At the transition-state theory on ωB97M-V//r²SCAN+rVV10 level, H2O adsorbed on a full inhibitor layer of butyl(dimethylamino)dimethylsilane (bound by SiMe2(nBu)(NMe2) + H* → SiC6H15* + C2H7N; 2.1 per nm²) on a-SiO₂ (4.1 OH/nm²) (1.45 nm² cell, gas at 10 Pa) (remark: r2SCAN+rVV10 missed its lab check on layers' densities and losses; one patch of a glass that a learned potential made; the slab has a lower form) shows a log10 θ_eq of the intact molecule at 250 °C, neglecting reactions of -8.4.